DFT results

BaPTe3 in P21/c, monoclinic by r²SCAN+rVV10 => me* 0.66 m0
C14H13AgN2O10 in P-1 by r²SCAN+rVV10 => me* 8.20 m0
Mg2HfSnN4 in P2/m by r²SCAN => me* 0.43 m0
Ag2CoCl4 in I-42m, tetragonal by r²SCAN+U+rVV10 => me* 21.00 m0
GaAl3N4 in Cm by r²SCAN => me* 0.29 m0
TiCoOsAl in F-43m by r²SCAN => me* 1.20 m0
BaCuTeO6 in P312, trigonal by r²SCAN => me* 5.60 m0
ZrSn2Br8 in C2/m, monoclinic by r²SCAN+rVV10 => me* 1.10 m0
MgFe2(PO4)2 in P1, triclinic by r²SCAN+U => me* 44.00 m0
RbBa2ReN4 in Pmn21, orthorhombic by r²SCAN => me* 0.91 m0
Rb2AgMg2F7 in I4/mmm by r²SCAN => me* 0.81 m0
ErY3S6 in R-3 by r²SCAN+rVV10 => me* 1.70 m0